Simulation summary

With DFT-PBEsol, we obtain for YBiIn$_2$O$_6$ (space group P-3m1) (under biaxial strain of +4.5% in the (0001) plane, other dimensions fixed) (remark: doubtful) a total energy per atom referenced to zero strain of 54.47 meV atom⁻¹.